Simulation summary

1. a-InGaZnO4 (low density, 5.53 g/cc), In atom (bonded to 5 O; 1.96 Å from the defect) at an O vacancy (charge +2; the missing O was bonded to 2 In and 2 Zn; nearest metals In at 2.0 Å, Zn at 2.5 Å, In at 2.6 Å, Zn at 3.1 Å and Zn at 3.3 Å): HSE06 on r2SCAN geometries (remark: such values missed their lab check, which had only other elements; a learned potential made the glass; includes a lasting rearrangement of the glass) C_Q (e²qQ/h) of ¹¹⁵In 114 MHz